Within CHGNet 0.3.0 (machine-learned potential), the (001) surface plane of eta carbide (Fe2C) (film thickness 5.6 Å) is found to have a surface energy of 1.87 J/m^2.
Within PBEsol, tetragonal Th4As3PTe4 (space group #121) is found to have a near-Fermi-level density of states (DOS, window half-width ≈ 0.4 eV) of 0.297 states/eV per atom, a modulus of rigidity (Hill average) of 40.35 GPa, a Young's modulus (Voigt–Reuss–Hill average) of 104.5 GPa, a highest Gamma-point phonon wavenumber of the calculated cell of 280.4 1/cm, a Poisson's ratio νH in the Hill approximation of 0.296 and a longitudinal acoustic velocity (polycrystalline average) of 3.938 km/s.
Measurements on CsCl (Pm-3m) find an ionisation energy of 7.71 eV (photoelectric threshold). The (110) surface of rock-salt CsCl (space group Fm-3m) (9.8 Å film) was studied in HSE06, where its VBM depth below vacuum equals 6.46 eV.
The (001) surface plane of cubic HfOS (hafnium oxysulfide) (space group #198) (film thickness 11.3 Å) was studied in r2SCAN+rVV10, where its VBM depth below vacuum equals 5.29 eV.
Within r2SCAN, ScAuSi (space group P-6m2) is found to have a near-Fermi-level density of states (DOS, window half-width ≈ 0.4 eV) of 0.386 states/eV per atom.
Within PBE, a neutral missing zinc atom (VZn) in orthorhombic ZnO (zinc oxide) (space group #71) (biaxial ε∥ = -1% on (110), 32 atoms/cell) is found to have a net spin magnetization integrated over the cell of 1.929 μ_B and a largest local spin magnetic moment μ_spin of 0.083 μ_B.
Sr2TiSnO6 (space group Fm-3m) was studied in PBE, where its calculated band gap equals 3.05 eV.
Experimentally, Bi2Te3 (R-3m) has an electron affinity of 5.2 eV. Within LDA, a sheet of rhombohedral Bi2Te3 (bismuth telluride) (space group #166) (number of layers: 1) is found to have an electron affinity (EA) of 4.56 eV.
When SiO2 (phase not stated) is measured, the electron affinity is 0.9 eV. Within PBEsol, the (110) surface plane of orthorhombic tridymite (silica) (space group #20) (film thickness 4.4 Å) is found to have an electron affinity (EA) of 2.89 eV.
Within PBE, the (001) surface of Hf5CN4 (space group I4/m) (4.6 Å film) is found to have a near-Fermi-level density of states (DOS, window half-width ≈ 0.2 eV) of 0.508 states/eV per atom.
Within PBE, neutral antisite ruthenium on the molybdenum sublattice (RuMo) in hexagonal MoRu (space group #187) (biaxially strained by +1.6% in the (0001) plane, supercell of 36 atoms, molybdenum-rich) (remark: doubtful: it includes the strain energy of another functional's geometry) is found to have a defect formation energy of -0.70 eV.
In3AlN4 (space group Pmmm) was studied in MACE-MPA-0 (machine-learned potential), where its modulus of rigidity (Hill average) equals 104.2 GPa and its Young's modulus (Voigt–Reuss–Hill average) equals 263.9 GPa.